Within PBEsol on r²SCAN geometries, interstitial O (1.8 Å into the amorphous Ta2O5 from the electrode's outer plane; nearest its centre are O at 0.0 Å, Ti at 1.8 Å and Ti at 1.9 Å) in a stack of TiN(001)/a-Ta2O5/TiN(001) stack with 5.2 extra O atoms per nm² (remark: atoms' shifts narrowly missed their lab check; one small model of the interface; includes a wider rearrangement of the stack) is found to have an initial-state Ti 2p binding-energy shift caused by the defect (one atom 1.8 Å from the defect's centre) of 0.59 eV, an initial-state Ti 2p binding-energy shift caused by the defect (one atom 1.9 Å from the defect's centre) of 0.16 eV, an initial-state Ta 4f binding-energy shift caused by the defect (one atom 2.2 Å from the defect's centre) of 0.03 eV, an initial-state O 1s binding-energy shift caused by the defect (one atom 2.3 Å from the defect's centre) of 0.17 eV, an initial-state O 1s binding-energy shift caused by the defect (one atom 2.5 Å from the defect's centre, the lower in value of 2 sorts there) of -0.42 eV and an initial-state O 1s binding-energy shift caused by the defect (one atom 2.5 Å from the defect's centre, the higher in value of 2 sorts there) of 0.10 eV.